Calculated properties

orthorhombic barium bismuth magnesium sulfide Ba2BiMgS5 (Cmc21, orthorhombic) by r2SCAN+rVV10 → K0 44 GPa